Simulation summary

We ran transition-state theory on RPBE//r²SCAN+rVV10 on the reaction O-AlMe(OiPr)* + O3 → O-AlMe(OCMe2-OOOH)* (oxidant's insertion; following O-H* + AlMe2(OiPr) → O-AlMe(OiPr)* + CH4; the grafted Al is bonded to one O and one OH of the surface) on hydroxylated α-Al2O3(0001) surface (15.3 bridging OH nm⁻²) (1.37 nm² cell) (remark: not checked against measurements; a barrierless path may exist; a higher saddle may lie on the way; a lower path may exist; a spin crossing wasn't calculated; one determinant describes ozone poorly) and found that its log10 of the rate of crossing the barrier in s⁻¹ (from the gas at 1 Torr, per free site, 200 °C) is 1.1, its log10 of the rate of crossing the barrier in s⁻¹ (from the gas at 1 Torr, per free site, 300 °C) is 1.3 and its log10 of the rate of crossing the barrier in s⁻¹ (from the gas at 1 Torr, per free site, 400 °C) is 1.5.